Computed values

Q: What does B2GP-PLYP-D3(BJ)//ωB97X-D3(BJ) give for the gas-phase dissociative electron attachment e⁻ + Ge(O)H2 → GeH2⁻ + O (remark: not checked against measurements)?
A: The 0 K thermochemical threshold energy is 3.59 eV.

Q: What does r²SCAN-D4//ωB97X-D3(BJ) give for the electron-impact fragmentation of GeF$_2$ gas into the cation GeF⁺ and the atomic anion F⁻ (remark: not checked against measurements)?
A: The 0 K thermochemical threshold energy is 9.99 eV.

Q: What does ωB97M-V//ωB97X-D3(BJ) give for dissociative electron attachment to gas-phase MoH$_6$ yielding MoH$_5$⁻ + H (remark: not checked against measurements)?
A: The 0 K thermochemical threshold energy is 0.94 eV.

Q: What does r²SCAN-D4//ωB97X-D3(BJ) give for the gas-phase dissociative electron attachment e⁻ + LaEtCl2 → LaCl2 + C2H5⁻ (remark: not checked against measurements)?
A: The 0 K thermochemical threshold energy is 2.94 eV.

Task: estimate the B2GP-PLYP-D3(BJ)//ωB97X-D3(BJ) result for the gas-phase dissociative electron attachment e⁻ + SnCl2(PMe3) → SnCl(PMe3) + Cl⁻ (remark: not checked against measurements).
Answer: 0 K thermochemical threshold energy 0.49 eV

Task: estimate the PBE0-D3(BJ)//ωB97X-D3(BJ) result for the gas-phase dissociative ionization e⁻ + GaMe(iBu) → Ga(iBu) + CH3⁺ + 2 e⁻ (remark: not checked against measurements).
Answer: 0 K thermochemical threshold energy 11.53 eV

Q: What does B2GP-PLYP-D3(BJ)//ωB97X-D3(BJ) give for dissociative ionization of gaseous InFCl$_2$ into InFCl + Cl⁺ + 2 e⁻ by electron impact (remark: not checked against measurements)?
A: The 0 K thermochemical threshold energy is 16.45 eV.

Q: What does CCSD(T)//ωB97X-D3(BJ) give for dissociative attachment of a free electron to an isolated NbI molecule to form Nb⁻ and I (remark: not checked against measurements; includes a large, rough spin-orbit shift; an atom's spin-orbit lowering may be too small)?
A: The 0 K thermochemical threshold energy is 2.31 eV.

Q: What does PBE0-D3(BJ)//ωB97X-D3(BJ) give for NH$_2$⁻ formation from W(NH$_2$)$_3$ by gas-phase DEA with loss of neutral W(NH$_2$)$_2$ (remark: not checked against measurements; a ground state's spin is unsure)?
A: The 0 K thermochemical threshold energy is 3.54 eV.

Task: estimate the CCSD(T)//ωB97X-D3(BJ) result for the gas-phase ion-pair formation e⁻ + ZrCl(OMe) → Zr(OMe)⁺ + Cl⁻ + e⁻ (remark: not checked against measurements; a ground state's spin is unsure).
Answer: 0 K thermochemical threshold energy 7.59 eV

Q: What does r²SCAN-D4//ωB97X-D3(BJ) give for dissociative ionization of gaseous W(C$_6$H$_6$)(CO)$_2$ to W(CO)$_2$⁺ + C$_6$H$_6$ + 2e⁻ by electron impact (remark: not checked against measurements; a ground state's spin is unsure)?
A: The 0 K thermochemical threshold energy is 10.91 eV.

Task: estimate the B2GP-PLYP-D3(BJ)//ωB97X-D3(BJ) result for the gas-phase ion-pair formation e⁻ + CH2=CMeCOOMe → CH3C(CH2)CO⁺ + OCH3⁻ + e⁻ (parent molecule: methyl methacrylate) (remark: not checked against measurements).
Answer: 0 K thermochemical threshold energy 9.28 eV